Calculated properties

Within LDA, Zr8C2SO (space group C2/m) (remark: doubtful: it includes the strain energy of another functional's geometry) is found to have a mixing energy relative to Zr4CO and Zr4CS in the P2/m structure of 31.84 meV per atom.